First-principles data

At the PBEsol+D3 level, the ordered In0.8Ga0.2As (100) surface [I-4, No. 82] (slab thickness = 14.2 Å) (remark: doubtful: it includes the strain energy of another functional's geometry) shows a surface energy of 0.95 J/m2.
At the r²SCAN level, a neutral Hf vacancy defect (Vac_Hf) (site 1 of 5) in Hf5ZrC3N3 [P3m1, No. 156] (periodic cell with 36 atoms) shows a density of states within about 0.4 eV of the Fermi level of 0.188 states/eV per atom.
At the r²SCAN+rVV10 level, Y3Sc7 [C2/m, No. 12] shows a volume of 27.1 Å³/atom.
At the BLYP level, the (110) surface of CaRhN [P4/mmm] (10.1 Å film) shows a density of states within about 0.2 eV of the Fermi level of 0.409 states/eV per atom.
At the r²SCAN level, a Lu atom occupying an In lattice site (Lu_In) in indium bismuthide [P4/nmm, No. 129] (doped with 6.25% lutetium) (remark: doubtful: it relaxed to a cell whose proportions differ from the given one's by over 8%) shows a density of states within about 0.4 eV of the Fermi level of 0.298 states/eV per atom.
At the GGA-PBEsol level, a (100) surface slab of W2Pt4Ni3 (approximately 8 Å thick, indexed in the ordered unit cell, with Pd on the outermost Ni sites) shows a work function of 4.42 eV.
According to HSE, an O atom occupying a N lattice site (O_N) (next to 1 Al, 2 Ga and 1 In) in InGa5Al2N8 [C222, No. 21] (substituted fraction x = 1/16) has a calculated widest gap near the Fermi level of 2.594 eV and a calculated gap between filled and empty levels of 0.000 eV.
At the r²SCAN level, a Ca atom occupying a Mg lattice site (Ca_Mg) in MgY2Rh [P4/mmm, No. 123] (substituted fraction x = 1/8) shows a substitution energy of 0.79 eV.
According to GGA-PBEsol, Zr5NbPt2 [P-4m2, No. 115] (remark: doubtful) has an energy of mixing from Nb3Pt and Zr3Pt in the Pm-3n structure of -0.843 meV/atom.
According to BEEF-vdW, Pd3Al [P4/mbm, No. 127] has a density of states within about 0.4 eV of the Fermi level of 0.568 states/eV per atom.
According to SevenNet-0 (machine-learned potential), a neutral Ge vacancy defect (Vac_Ge) in SnGeSi10 [P3m1, No. 156] (48-atom cell, μi = μi(pure element)) has a formation energy of 2.46 eV.
At the PET-OMat-S (machine-learned potential) level, Mg2PdBi [P4/mmm, No. 123] (remark: doubtful: it relaxed to a cell whose proportions differ from the given one's by over 8%) shows a formation energy of -0.39 eV/atom.